First-principles data

Compound, Theory, Drift velocity of electrons at the breakdown electric field [10⁷ cm/s]
1.4-micrometre layer of Ga₂AsP containing 1 × 10¹⁵ dopant atoms per cubic centimetre, PBE phonon scattering with HSE06-matched bands in an energy-diffusion equation, 0.607